V adatom on freestanding h-BN (monolayer) with a Stone-Wales bond-rotation defect, as adsorbed, incident from above by r²SCAN+rVV10 (remark: the atom heals the defect) -> Bader charge of V 1.42 e, Hirshfeld moment of V 1.07 μB, net spin moment 1 μB, shortest V-N distance 1.86 Å, shortest V-B distance 2.00 Å
MoN (molybdenum mononitride) in Pnma, vanadium diffusion via vacancies, on the Mo site, paired with a V_Mo, axes b < c < a by DFT (r2SCAN) -> Bader charge of V (in the lowest state) 1.60 e, magnetic moment of V (in the lowest state) 1.31 μB, relaxation volume (in the lowest state) -7.6 Å³, shortest V-N distance (in the lowest state) 2.10 Å, shortest V-Mo distance (in the lowest state) 2.68 Å